Crystal & Space group & Functional & Result \\
\hline
BrCl$_{4}$IRb$_{2}$Se & I4mm, tetragonal & DD-PBE0 & calculated band gap 3.1 eV \\
Ge$_{4}$Si$_{3}$Ti & Pm, monoclinic & LAK & density of states within about 0.2 eV of the Fermi level 0.229 states/eV per atom \\